Computed values

crystal & space group & case & functional & remark & principal ¹⁷O hyperfine value (smallest in size) [MHz] & principal ¹⁷O hyperfine value (middle in size) [MHz] & principal ¹⁷O hyperfine value (largest in size) [MHz] & core-polarization part of the isotropic ¹⁷O hyperfine coupling [MHz] \\
\hline
quartz (silicon(IV) oxide) & P3$_2$21 & C–F defect pair (C$_{\mathrm{Si}}$–F$_{\mathrm{O}}$), charge 0, spin 1/2, about C1 symmetry, nucleus: O with 1 C at 1.34 Å and 1 Si at 1.60 Å, 1.34 Å from the atom with the most spin & HSE06 & - & -25.1 & -26.0 & -72.1 & 10.8 \\
α-aluminum(III) oxide & R$\bar{3}$c & O self-interstitial (O$_{\mathrm{i}}$), charge +1, spin 1/2, about C1 symmetry, nucleus: O with 4 Al at 1.85 to 2.06 Å, 2.2 Å from the atom with the most spin & HSE06 & - & -4.67 & -4.99 & -77.3 & 19.9 \\
tetragonal hafnium(IV) silicate (HfSiO$_4$) & I4$_1$/amd & Si monovacancy (V$_{\mathrm{Si}}$), charge +1, spin 3/2, about Cs symmetry, nucleus: O with 2 Hf at 2.06 to 2.12 Å and 1 O at 2.19 Å, with the most spin & HSE06 & this charge is never the stable one; a lower, rearranged state exists; the state is in doubt; the ground state is unsure & 24.4 & 24.9 & -104 & 36.7 \\
monoclinic indium gallium zinc oxide (InGaZnO$_4$) & P2/m & Al–vacancy defect pair (Al$_{\mathrm{Zn}}$–V$_{\mathrm{Zn}}$), Ga and Zn ordered in rows, charge 0, spin 1/2, about C1 symmetry, nucleus: O with 3 In at 2.10 Å, 3.1 Å from the atom with the most spin & HSE06 & this charge is never the stable one & -2.24 & -2.44 & -18.8 & 4.50 \\